formula	symmetry	case	theory	remark	result
single Ti atom on freestanding monolayer 1H-WS2 with an O_S substitutional defect in the upper face	-	-	HSE06+rVV10 on r2SCAN+rVV10 geometries	the same calculation in r2SCAN+rVV10 missed its lab check	adsorption energy at the most stable site, relative to the isolated atom (positive = bound) 2.70 eV; ΔETS for atom permeation, referenced to the gas-phase atom 0.59 eV; energy at the most stable site relative to an adatom on the pristine sheet -1.05 eV; transition-state energy for passing through the sheet, relative to an adatom on the pristine sheet 2.24 eV
one Na atom on free-standing 1H-MoS2 single layer with one column of S (upper and lower) substituted by O	-	-	HSE06+rVV10 on r2SCAN+rVV10 geometries	the same calculation in r2SCAN+rVV10 missed its lab check	adsorption energy at the most stable site, relative to the isolated atom (positive = bound) 1.90 eV; ΔETS for atom permeation, referenced to the gas-phase atom 4.92 eV; energy at the most stable site relative to an adatom on the pristine sheet -0.44 eV; transition-state energy for passing through the sheet, relative to an adatom on the pristine sheet 6.38 eV
single Al adatom on freestanding graphene with a four-atom hole (one C and its three neighbours) passivated by one H per rim atom (6 rim atoms)	-	-	r2SCAN+rVV10	this method missed its lab check	adsorption energy at the most stable site, relative to the isolated atom (positive = bound) 1.95 eV; ΔETS for atom permeation, referenced to the gas-phase atom -0.73 eV; adsorption energy at the most stable site relative to bulk Al, negative if more stable than the bulk 1.78 eV; energy relative to bulk Al at the transition state for passing through 3.01 eV; energy at the most stable site relative to an adatom on the pristine sheet -0.88 eV; transition-state energy for passing through the sheet, relative to an adatom on the pristine sheet 0.34 eV
single lithium adatom on a suspended pristine graphene membrane	-	-	HSE06+rVV10 on r2SCAN+rVV10 geometries	the same calculation in r2SCAN+rVV10 missed its lab check	adsorption energy at the most stable site, relative to the isolated atom (positive = bound) 1.32 eV; ΔETS for atom permeation, referenced to the gas-phase atom 6.22 eV
Cr adatom on free-standing DV-graphene	-	-	RPBE on r2SCAN+rVV10 geometries	the same calculation in r2SCAN+rVV10 missed its lab check	adsorption energy at the most stable site, relative to the isolated atom (positive = bound) 4.15 eV; ΔETS for atom permeation, referenced to the gas-phase atom -3.53 eV; energy at the most stable site relative to an adatom on the pristine sheet -4.20 eV; transition-state energy for passing through the sheet, relative to an adatom on the pristine sheet -3.58 eV
one In atom on free-standing monolayer h-BN with a single B vacancy whose 3 rim atoms are replaced by O	-	-	r2SCAN+rVV10	this method missed its lab check	adsorption energy at the most stable site, relative to the isolated atom (positive = bound) 0.49 eV; ΔETS for atom permeation, referenced to the gas-phase atom 4.36 eV; adsorption energy at the most stable site relative to bulk In, negative if more stable than the bulk 2.15 eV; energy relative to bulk In at the transition state for passing through 7.01 eV; energy at the most stable site relative to an adatom on the pristine sheet -0.17 eV; transition-state energy for passing through the sheet, relative to an adatom on the pristine sheet 4.68 eV
single Zr atom on suspended single-layer 1T-SnS2 with one V_S in the top face	-	-	rev-vdW-DF2 on r2SCAN+rVV10 geometries	the same calculation in r2SCAN+rVV10 missed its lab check; a lower state that displaces an atom of the sheet isn't counted	adsorption energy at the most stable site, relative to the isolated atom (positive = bound) 9.40 eV; energy at the most stable site relative to an adatom on the pristine sheet -2.46 eV
one V atom on suspended single-layer 1H-WS2 with a vacancy cluster of one W plus its six nearest-neighbour S atoms	-	-	r2SCAN+rVV10	this method missed its lab check; the empty opening is metastable	adsorption energy at the most stable site, relative to the isolated atom (positive = bound) 6.74 eV; adsorption energy at the most stable site relative to bulk V, negative if more stable than the bulk -1.82 eV; energy at the most stable site relative to an adatom on the pristine sheet -4.79 eV
single zirconium adatom on a suspended pristine graphene membrane	-	-	HSE06+rVV10 on r2SCAN+rVV10 geometries	the same calculation in r2SCAN+rVV10 missed its lab check	adsorption energy at the most stable site, relative to the isolated atom (positive = bound) 2.01 eV; ΔETS for atom permeation, referenced to the gas-phase atom 5.56 eV
one Cr atom on a free-standing GaSe monolayer missing one Se atom from its upper face	-	-	RPBE on r2SCAN+rVV10 geometries	the same calculation in r2SCAN+rVV10 missed its lab check	adsorption energy at the most stable site, relative to the isolated atom (positive = bound) 2.87 eV; energy at the most stable site relative to an adatom on the pristine sheet -2.29 eV
one Fe atom on a substrate-free 1H-WS2 single layer with an isolated S vacancy in the upper atomic plane of S	-	-	HSE06+rVV10 on r2SCAN+rVV10 geometries	the same calculation in r2SCAN+rVV10 missed its lab check	adsorption energy at the most stable site, relative to the isolated atom (positive = bound) 3.09 eV; ΔETS for atom permeation, referenced to the gas-phase atom 1.77 eV; energy at the most stable site relative to an adatom on the pristine sheet -2.47 eV; transition-state energy for passing through the sheet, relative to an adatom on the pristine sheet 2.40 eV
Cu (copper)	#225	substitutional-interstitial F-H pair (F on the Cu site), 108-atom host supercell, defects separated by 4.36 Å, no host atom adjacent to both, 6 copper atoms next to the hydrogen	RPBE on rescaled r2SCAN geometries	not checked against measurements	Eb (positive if bound) -0.011 eV